When Mg2ZnO3 [P-3m1, No. 164] ((0001)-plane biaxial strain: +1%) is calculated with DFT (PBEsol), the lattice constant a is 3.027 Å, the lattice constant c is 7.269 Å, the density is 4.665 g/cm³, the mean distance to the nearest neighbour is 2.117 Å, the shortest distance from Mg to its first shell of neighbours is 2.108 Å and the longest distance from Mg to its first shell of neighbours is 2.125 Å.

When LiBaP [P-62m] is calculated with DFT (PBEsol), the lattice constant a is 7.553 Å, the lattice constant c is 4.522 Å, the density is 3.908 g/cm³, the mean distance to the nearest neighbour is 2.990 Å, the shortest distance from Li to its first shell of neighbours is 2.879 Å and the longest distance from Li to its first shell of neighbours is 3.556 Å.

We ran DFT (PBE) on ordered Ba0.5Sr0.5RuO3 [Amm2, No. 38] ((100)-plane biaxial strain: +1.5%) and found that its lattice constant a is 7.477 Å, its lattice constant b is 3.331 Å, its lattice constant c is 10.66 Å, its density is 6.543 g/cm³, its mean distance to the nearest neighbour is 2.139 Å and its shortest distance from O to its first shell of neighbours is 1.942 Å.

When SrMn4Ga12 [Im-3m, No. 229] is calculated with DFT (PBE), the lattice constant a is 9.270 Å.